| crystal | space group | system | method | density of states within about 0.4 eV of the Fermi level [states/eV per atom] |
|---|---|---|---|---|
| Al4PdIr2La | R-3m | point defect Ni_Al (13-fold site), 1 out of 16 | GGA-PBEsol | 0.444 |